DFT results

1. CdAl2SnO6 (space group P-6m2): r²SCAN electronic density of states near the Fermi level (within about 0.2 eV) 0.098 states/eV per atom
2. In2SbAlAs4 (space group P3m1): r²SCAN+D3(BJ) (remark: doubtful) electronic density of states near the Fermi level (within about 0.2 eV) 0.094 states/eV per atom
3. Hf3Zr2O4N (space group R3m): GGA-PBE electronic density of states near the Fermi level (within about 0.2 eV) 0.426 states/eV per atom
4. ZrWN2 (space group P-3m1): SCAN electronic density of states near the Fermi level (within about 0.2 eV) 0.264 states/eV per atom
5. V2CSi (space group R-3m): GGA-PBEsol electronic density of states near the Fermi level (within about 0.2 eV) 0.980 states/eV per atom, average electron speed at the Fermi level 2.834 10⁵ m/s
6. WMo (space group P2/m): r²SCAN electronic density of states near the Fermi level (within about 0.2 eV) 0.464 states/eV per atom
7. Pd2Ge (space group P63/mmc), at 2.5 GPa: WC electronic density of states near the Fermi level (within about 0.2 eV) 0.502 states/eV per atom
8. Mg7Ti (space group Fm-3m): r²SCAN+rVV10 electronic density of states near the Fermi level (within about 0.2 eV) 0.485 states/eV per atom, spin polarisation in the vicinity of the Fermi level -22.76 %, largest single-site spin moment (m_max) 1.500 μ_B